## CdZnSe2(100) surface (Pmn2_1), 4.1 Å film
rev-vdW-DF2 results
remark: doubtful: it includes the strain energy of another functional's geometry
surface energy: 0.34 J/m2

## Cd5Se4Te(100) surface (I-4), 4.9 Å film
DFT-LDA results
remark: doubtful: it includes the strain energy of another functional's geometry
surface energy: 0.54 J/m2

## ScTi2Zn6(10-10) surface (P6/mmm), 6.4 Å film
DFT (r2SCAN) results
surface energy: 1.76 J/m2

## YNbN2O(010) surface (Pmc2_1), 12.3 Å film
DFT (PBEsol) results
surface energy: 0.88 J/m2

## ScPtPdIn(110) surface (F-43m), 9.2 Å film
hybrid DFT (HSE06) results
remark: doubtful: it includes the strain energy of another functional's geometry
surface energy: 1.21 J/m2

## SrN (strontium mononitride) (C2/m), (001)-oriented surface, 13.3 Å film
hybrid DFT (HSE06) results
remark: doubtful: it includes the strain energy of another functional's geometry
surface energy: 0.55 J/m2

## WAlO4 (P21/c), (010) surface, 6.8 Å film
PET-MAD-S 1.6 (machine-learned potential) results
surface energy: 1.23 J/m2

## SrPdIn4(100) surface (P2_1/m), 8.8 Å film
OFR2 results
remark: doubtful: it includes the strain energy of another functional's geometry
surface energy: 0.84 J/m2